DFT results

We ran PET-OMAD-S (machine-learned potential) on TaTcIrAl [P42/mmc] and found that its second-order elastic constant C44 is 127.0 GPa, its polycrystalline Poisson's ratio ν (Hill average) is 0.282, its polycrystalline longitudinal sound velocity is 5.432 km s⁻¹, its speed of sound (shear waves, polycrystal) is 2.992 km s⁻¹ and its θD from elastic constants is 405.5 K.
When HfW3N2 [P4mm] is calculated with PET-OMat-S (machine-learned potential), the second-order elastic constant C44 is 121.6 GPa, the polycrystalline Poisson's ratio ν (Hill average) is 0.301, the polycrystalline longitudinal sound velocity is 5.318 km s⁻¹, the speed of sound (shear waves, polycrystal) is 2.838 km s⁻¹ and the θD from elastic constants is 403.8 K.